When CaO5Ti2 (Pbam) is calculated with HSE06, on the structure from r2SCAN+rVV10, of the electrons alone, at long wavelengths, the optical birefringence from the HSE06 hybrid functional is 0.219 and the index of refraction calculated with HSE06 is 2.106.